First-principles data

r2SCAN+rVV10 run on ScSbTe3 (P21/m), neutral Sb vacancy (remark: unsure) finished: M_tot(with vacancy) − M_tot(pristine) = 0.00 μB
r2SCAN meta-GGA run on Fe3Ni8 (C2/m) finished: average volume per atom = 11 A^3/atom